According to SevenNet-l3i5+D3(BJ) (machine-learned potential), Ti2Si3C5 (R3m) has a ΔH$_{f}$ of -0.19 eV per atom. According to AM05, Si3GeO8 (C2) (remark: doubtful: it includes the strain energy of another functional's geometry) has a ΔH$_{f}$ of -2.49 eV per atom. According to DFT (PBE), TiW$_{4}$ (C2/m, no. 12) (remark: doubtful: it includes the strain energy of another functional's geometry) has a ΔH$_{f}$ of -0.05 eV per atom. At the PET-OMat-S (machine-learned potential) level, C$_{3}$GePb$_{4}$ (Pmm2, no. 25) (remark: doubtful: it includes the strain energy of another functional's geometry) shows a ΔH$_{f}$ of 1.09 eV per atom. At the PBE+D3(BJ) level, Br$_{3}$CsPb (Amm2, no. 38) (remark: doubtful: it includes the strain energy of another functional's geometry) shows a ΔH$_{f}$ of -1.52 eV per atom. At the DFT (PBEsol) level, Al$_{2}$LaO$_{6}$Y (Imm2, no. 44) (remark: doubtful: it includes the strain energy of another functional's geometry) shows a ΔH$_{f}$ of -3.46 eV per atom. According to DFT (PBEsol), a 2D slab of PdS$_{4}$Se$_{2}$Ta$_{2}$ has a ΔH$_{f}$ of -0.82 eV per atom. According to PET-OMAD-S (machine-learned potential), GaCBr (P-3m1) (remark: doubtful: it includes the strain energy of another functional's geometry) has a ΔH$_{f}$ of 0.05 eV per atom. At the rVV10 level, NbScY$_{2}$ (Pmm2, no. 25) (remark: doubtful: it includes the strain energy of another functional's geometry) shows a ΔH$_{f}$ of 0.29 eV per atom. According to PBE+D3(BJ), Se$_{2}$Te$_{2}$TiW (P3m1, no. 156) has a ΔH$_{f}$ of -0.53 eV per atom. At the DFT (PBE) level, FeH$_{2}$Ti (Cmmm, no. 65) shows a ΔH$_{f}$ of -0.28 eV per atom. According to MACE-MPA-0 (machine-learned potential), spinel CdSe$_{4}$Y$_{2}$ (Fd$\bar{3}$m, no. 227) has a ΔH$_{f}$ of -1.54 eV per atom.